r2SCAN+rVV10 predicts that Ba2AcPaO6 (R-3) has a magnetic moment per atom of 0.00 μB per atom.
r²SCAN gives TlC2O2 (C2/m) a computed E_g of 2.18 eV.
r²SCAN gives LiMgCd2 (Fm-3m) a mean atomic volume of 19.6 Å^3/atom.
r²SCAN predicts that RaBaSn2O6 (P-6m2) has a magnetic moment per atom of 0.00 μB per atom.